Simulation summary

B1WC predicts that CuAgB2C8N8 (F-43m) (remark: doubtful: it includes the strain energy of another functional's geometry) has a mixing enthalpy with respect to P-43m CuBC4N4 and P-43m AgBC4N4 of 21.06 meV atom⁻¹.